First-principles data

Mo in Fm-3m | PBEsol (remark: doubtful: the cell is unstable against strain in DFT) | elastic constant C11: 123.8 GPa | elastic constant C12: 327.6 GPa | elastic constant C44: -0.26 GPa
Cu2O (cuprous oxide) in Pn-3m | rigid-ion Morse (force field) | elastic constant C11: 105.8 GPa | elastic constant C12: 114.0 GPa | elastic constant C44: 19.63 GPa [observed: C11 116.5 GPa (pulse-echo), C12 100.3 GPa (pulse-echo), C44 12.1 GPa (pulse-echo)]
Ba2SbNbSe6 in P-3m1 | PET-MAD-S 1.6 (machine-learned potential) | elastic constant C11: 60.19 GPa | elastic constant C12: 25.03 GPa | elastic constant C13: 8.04 GPa | elastic constant C33: 37.79 GPa | elastic constant C44: -6.93 GPa
ZrSi5C6 in P3m1 | PBE (remark: doubtful: the cell is unstable against strain in DFT) | elastic constant C11: 391.0 GPa | elastic constant C12: 104.0 GPa | elastic constant C13: 63.85 GPa | elastic constant C33: 472.4 GPa | elastic constant C44: -2305 GPa
Fe3Co2Ni in P-3m1 | PET-OMat-S (machine-learned potential) | elastic constant C11: 281.1 GPa | elastic constant C12: 131.5 GPa | elastic constant C13: 89.99 GPa | elastic constant C33: 323.5 GPa | elastic constant C44: 37.01 GPa
BiGaAl2Sb4 in P-4m2 | PET-OMat-S (machine-learned potential) (remark: doubtful: the cell is unstable against strain in DFT) | elastic constant C11: 63.11 GPa | elastic constant C12: 20.17 GPa | elastic constant C13: 33.55 GPa | elastic constant C33: 66.59 GPa | elastic constant C44: -223.6 GPa
BAlAsBi in P3m1 | PET-OMat-S (machine-learned potential) (remark: doubtful: the cell is unstable against strain in DFT) | elastic constant C11: 137.0 GPa | elastic constant C12: 50.61 GPa | elastic constant C13: 34.08 GPa | elastic constant C33: 45.68 GPa | elastic constant C44: -12.23 GPa
Pd4Cu5Sn3 in P3m1 | PET-OMat-S (machine-learned potential) | elastic constant C11: 177.8 GPa | elastic constant C12: 110.3 GPa | elastic constant C13: 91.79 GPa | elastic constant C33: 194.4 GPa | elastic constant C44: 13.12 GPa
Cu4NBr in P-43m | PBEsol (remark: doubtful: the cell is unstable against strain in DFT) | elastic constant C11: 69.18 GPa | elastic constant C12: 76.74 GPa | elastic constant C44: -2.14 GPa
SrGeCO in P3m1 | MACE-MPA-0 (machine-learned potential) | elastic constant C11: 127.5 GPa | elastic constant C12: 56.54 GPa | elastic constant C13: 48.62 GPa | elastic constant C33: 73.01 GPa | elastic constant C44: -21.06 GPa
K2AgGaH6 in Fm-3m | MACE-MPA-0 (machine-learned potential) | elastic constant C11: 37.05 GPa | elastic constant C12: 43.98 GPa | elastic constant C44: 25.94 GPa
Pb3ZnS4 in R-3m | MACE-MPA-0 (machine-learned potential) | elastic constant C11: 32.40 GPa | elastic constant C12: 85.70 GPa | elastic constant C13: 46.74 GPa | elastic constant C33: 89.23 GPa | elastic constant C44: 18.12 GPa
CaMgH4 in P4/mmm | PET-MAD-S 1.6 (machine-learned potential) | elastic constant C11: 94.06 GPa | elastic constant C12: 28.12 GPa | elastic constant C13: 11.27 GPa | elastic constant C33: 129.0 GPa | elastic constant C44: -68.82 GPa
CaBSiN in P4/nmm | PET-OMAD-S (machine-learned potential) | elastic constant C11: 165.6 GPa | elastic constant C12: 92.80 GPa | elastic constant C13: 48.34 GPa | elastic constant C33: 267.1 GPa | elastic constant C44: -12.67 GPa
Ga2SbBr in R-3m | PET-MAD-S 1.6 (machine-learned potential) | elastic constant C11: 51.30 GPa | elastic constant C12: 26.63 GPa | elastic constant C13: 18.81 GPa | elastic constant C33: 54.12 GPa | elastic constant C44: -7.19 GPa
cuprite-structure silver oxide | r2SCAN | elastic constant C11: 84.89 GPa | elastic constant C12: 83.59 GPa | elastic constant C44: -1.70 GPa